trigonal ScInGa2Se6 [P-3m1], neutral In interstitial, 40-site supercell / PBE / maximum host-atom displacement 3.760 Å
trigonal In2GaPAs2 [P3m1] / vdW-DF-cx / calculated HOMO-LUMO gap 0.000 eV
tetragonal HfSnO4 [I41/amd] / PBEsol / low-frequency dielectric constant 26.8
Cd2TiSnO6 [R3], neutral Ti vacancy, 40-atom cell, from the pure elements / LAK (remark: doubtful: it includes the strain energy of another functional's geometry) / defect formation enthalpy ΔHf 16.14 eV